With r2SCAN+rVV10, we obtain for AgHg6AlTe8 (P-42m) a bulk modulus of 44 GPa.
With r2SCAN, we obtain for CuAl2PN4 (Pnma) a bulk modulus of 209 GPa.
With r2SCAN, we obtain for Co7Pd (Fm-3m) a bulk modulus of 202 GPa.
Calculations on V2SF4 (P4/nmm) with r2SCAN+U yield a bulk modulus of 26 GPa.
With r2SCAN, we obtain for W3CrPt8 (Fmmm) a bulk modulus of 287 GPa.
Calculations on Co4Rh5Be3 (P4/mmm) with r2SCAN yield a bulk modulus of 221 GPa.
Calculations on MgMo2O7 (magnesium dimolybdate) (P21/c) with r2SCAN+rVV10 yield a bulk modulus of 19 GPa.
With r2SCAN, we obtain for Th3SeS2 (P-6m2) a bulk modulus of 95 GPa.